First-principles data

crystal & symmetry & functional & result \\
\hline
tin antimonide SnSb$_3$ & #139 & DFT-r2SCAN & heat of formation 0.04 eV atom⁻¹ \\
B27-titanium monoboride & - & MS-B86bl & near-Fermi-level density of states (DOS, window half-width ≈ 0.2 eV) 0.471 states/eV per atom \\